First-principles data

Crystal	Case	Theory	Remark	Reaction energy of filling the O vacancy (negative if favourable) (from ½N2, charge 0 when empty and -1 when filled, Fermi level at the conduction band minimum) [eV]	Reaction energy of filling the O vacancy (negative if favourable) (from ½N2, charge +2 when empty and -1 when filled, Fermi level at the conduction band minimum) [eV]
N on O's site in amorphous In-Ga-Zn oxide (In:Ga:Zn = 2:1:1)	at an O site originally bonded to Zn at 1.91 Å, Zn at 1.95 Å, In at 2.18 Å, In at 2.28 Å	DD-PBE0	a learned potential made the glass; not checked against measurements, and a related check on crystals missed; one site in one model	-0.20	-0.67